Simulation summary

* Cd4HgTe5 (#160): Stillinger-Weber (force field) cell volume per atom 34 Å3/atom
* AlB3N4 (#6): GFN1-xTB (tight binding) cell volume per atom 8 Å3/atom